{"formula": "theta-Al2O3", "sg": "C2/m", "case": "H_i–F_O center, net charge 0, oxygen site of coordination number 3, defect symmetry C1", "xc": "PBEsol at r2SCAN's lattice", "length of the shortest H–Al bond at the defect center [Å]": 1.618, "⟨d(F–Al)⟩ over 2 Al neighbors of the defect F [Å]": 1.898}